Calculated properties

Calculations on monoclinic Cs2Mg2Zn6As3P3 (#5) with r2SCAN0 (remark: doubtful: it includes the strain energy of another functional's geometry) yield a ΔH_mix relative to CsMgZn3As3 (Pmm2) and CsMgZn3P3 (Pmm2) of 2.682 meV/atom.